Computed values

aqueous [Al(C7H5O2)(H2O)5]²⁺, octahedral, singlet, ligand bound by 1 carboxyl O; ligand, in any protonation state: benzoate by ωB97M-V/SMD//B3LYP-D4 with no outer waters -> Wiberg bond index (WBI) for Al–O(carboxyl) 0.45, lowest Wiberg index between aluminum and an aqua ligand 0.35, maximum Al–OH₂ Wiberg bond index 0.39
[Al(C4H5NO4)(H2O)3]⁺ in aqueous solution, octahedral, singlet, ligand bound by 1 amine N and 2 carboxyl O; ligand, in any protonation state: iminodiacetate by ωB97M-V/SMD//B3LYP-D4 with no outer waters -> Wiberg bond index (WBI) for Al–O(carboxyl) 0.45, Al–N(amine) Wiberg bond index 0.32, lowest Wiberg index between aluminum and an aqua ligand 0.34, maximum Al–OH₂ Wiberg bond index 0.38